r²SCAN gives the Hg_Al substitutional defect at the Σ5(210)[001] STGB in fcc Al (one mercury atom for every 0.18 nm² of grain boundary, elongated normal to it at 0 K with transverse dimensions constrained, 32-site bicrystal of least width 4.0 Å, boundaries separated by 15 Å, strain based on the clean bicrystal's length, positive values tensile) (remark: not fully relaxed) a tensile stress at 15% strain of 3.7 GPa and a tensile stress at 18% strain of 2.8 GPa.
RPBE predicts that the Al_Cu substitutional defect at the Σ5(210)[001] STGB in fcc Cu (one aluminum atom for every 0.14 nm² of grain boundary, elongated normal to it at 0 K with transverse dimensions constrained, 30-site bicrystal of least width 3.6 Å, boundaries separated by 12 Å, strain based on the clean bicrystal's length, positive values tensile) has a tensile stress at 0% strain of -2.0 GPa, a tensile stress at 3% strain of 2.6 GPa, a tensile stress at 6% strain of 6.5 GPa, a tensile stress at 9% strain of 9.6 GPa, a tensile stress at 12% strain of 12.0 GPa and a tensile stress at 15% strain of 13.6 GPa.
RPBE gives a perfect crystal of C11b MoSi2 (pulled normal to (101) at 0 K with the lateral lattice held and no shear, in its smallest cell, which allows no slip, tension positive) a tensile stress at 30% strain of 36.9 GPa.
r²SCAN gives bulk fcc Ir without defects (uniaxial tensile strain perpendicular to (112) at 0 K, no Poisson contraction or shear, minimal cell precluding slip, positive in tension) a tensile stress at 18% strain of 50.7 GPa, a tensile stress at 18.75% strain of 50.6 GPa, a tensile stress at 19.5% strain of 50.5 GPa, a tensile stress at 21% strain of 49.9 GPa, a tensile stress at 24% strain of 48.2 GPa and a tensile stress at 27% strain of 46.0 GPa.
RPBE predicts that bulk RuAl in the CsCl structure, free of defects (uniaxial tensile strain perpendicular to (111) at 0 K, no Poisson contraction or shear, minimal cell precluding slip, positive in tension) has a tensile stress at 33.75% strain of 28.2 GPa, a tensile stress at 34.5% strain of 28.2 GPa, a tensile stress at 36% strain of 28.1 GPa, a tensile stress at 39% strain of 28.0 GPa and a tensile stress at 42% strain of 27.8 GPa.
PBEsol predicts that a perfect crystal of fluorite CoSi2 (pulled normal to (111) at 0 K with the lateral lattice held and no shear, in its smallest cell, which allows no slip, tension positive) has a tensile stress at 0% strain of 0.3 GPa, a tensile stress at 3% strain of 8.8 GPa, a tensile stress at 6% strain of 15.4 GPa, a tensile stress at 9% strain of 18.8 GPa, a tensile stress at 12% strain of 21.7 GPa and a tensile stress at 15% strain of 25.1 GPa.